Compound  Space group  Case  Functional  Average Hubbard interaction ⟨U⟩ by the linear-response (LR) method at the r2SCAN level [eV]  Metal–ligand ⟨V⟩ (LR, r2SCAN) [eV]
Co3O2F4  P21/c  element: Co  r2SCAN+U+V  6.58  1.00